{"compound": "isolated slab with 5 metal-atom layers built from bulk P21/c HfO2 in the (-111) orientation", "system": "4 substitutional (NH)_O per 44 Å² of each surface", "method": "r2SCAN+rVV10", "remark": "not checked against measurements", "relative change in interlayer spacing from the bulk value for cation layers 1 and 2 (layer 1 at the surface, mean of the two faces) [%]": -0.6, "relative change in interlayer spacing from the bulk value for cation layers 2 and 3 (layer 1 at the surface, mean of the two faces) [%]": 0.3}
{"compound": "In_i in amorphous ZrB2", "system": "largest-void insertion with ionic relaxation, mean of the per-site values", "method": "r2SCAN", "remark": "a learned potential made the glass", "net Bader charge on In at the saddle point of the lowest-barrier jump [e]": 0.03, "atomic volume of In from Bader analysis, saddle point of the easiest hop [Å^3]": 19.2, "magnetic moment of In at the easiest hop's saddle [μB]": 0, "In nearest-neighbor distance in the transition state of the easiest hop [Å]": 2.20}
{"compound": "an O vacancy near the interface of SiO2 on the polar faces of Al0.25Ga0.75N", "system": "1.4 Å into the amorphous SiO2 from interface 1, the metal face, (0001), of Al0.25Ga0.75N against SiO2, at a site bonded to 1 Ga + 2 Si", "method": "HSE06", "remark": "one site in one model; a metastable level; includes a wider rearrangement of the stack; the carrier is trapped on other atoms nearby; not converged with the cell's size; this method missed its lab check", "vertical charge transition level above the Al0.25Ga0.75N VBM (charge +1 → +2) [eV]": 1.52, "Franck-Condon shift in the final state of the +1 → +2 charge transition [eV]": 1.32, "1D configuration coordinate offset ΔQ, charge states +2/+1 [amu^½ Å]": 4.3}
{"compound": "ferroelectric Pca2_1 Hf0.5Zr0.5O2(001) film sandwiched between Mo(110) electrodes under short-circuit conditions", "system": "film 8 cation planes thick, ordered alloying, bcc Mo at the film's in-plane lattice constant, sharp monodomain, cubic fluorite reference for P, Al monolayer substituting the top electrode's film-side first plane", "method": "r2SCAN+rVV10", "remark": "not checked against measurements; an electrode reconstructed", "ΔΦBn (mean of top and bottom interfaces, up minus down polarization) [eV]": -0.40, "energy of the up-polarized state relative to the down-polarized state [J/m^2]": 0.44, "top-electrode voltage at which both polarization states are equally stable (to first order) [V]": -0.44}
{"compound": "amorphous indium zinc oxide with an atomic In:Zn ratio of 1:5", "system": "Zn atom (neighbours O at 1.92, 1.95, 1.97 and 2.13 Å; nearest metal Zn at 2.94 Å; 2.45 Å from the defect) at interstitial H (charge +1; as a hydroxyl; nearest metals Zn at 2.4 Å, Zn at 2.4 Å, Zn at 2.5 Å, Zn at 2.8 Å and Zn at 2.8 Å)", "method": "HSE06 on r2SCAN geometries", "remark": "such values missed their lab check; a learned potential made the glass", "QCC C_Q for Zn-67 [MHz]": -21.8, "electric field gradient asymmetry parameter": 0.68}
{"compound": "H2O on Mo(321) with 7.2 preadsorbed Cl atoms per nm²", "system": "surface cell area 1.11 nm²", "method": "optB88-vdW//rev-vdW-DF2", "remark": "the same calculation in rev-vdW-DF2 missed its lab check on clean surfaces", "adsorbate binding energy (negative = attractive) [eV]": -0.69, "change in adsorption energy relative to the clean surface (positive = weaker binding) [eV]": 0.16}
{"compound": "rhenium-doped 2H-MoS2 (P63/mmc) at a doping level of 5.8×10²⁰ atoms/cm³ (3.12% Mo-site substitution)", "system": "layered bulk, periodic dopants (q = 0), undoped r2SCAN+rVV10 cell, w/o SOC", "method": "r2SCAN on r2SCAN+rVV10 geometries", "remark": "not checked against measurements; the sampled k-points may miss some valleys", "Fermi level position above the CBM (pristine host, same electron density, compensating jellium) [eV]": 0.092}
{"compound": "amorphous indium zinc oxide with an atomic In:Zn ratio of 1:1", "system": "O atom (bonded to 3 In and 1 Zn; 3.74 Å from the defect) at interstitial H (charge +1; as a hydroxyl; nearest metals Zn at 2.2 Å, In at 2.6 Å, In at 2.7 Å, In at 2.7 Å and In at 2.9 Å)", "method": "r2SCAN", "remark": "such values missed their lab check; a learned potential made the glass", "nuclear quadrupole coupling constant C_Q of ¹⁷O [MHz]": -3.10, "electric field gradient asymmetry parameter": 0.60}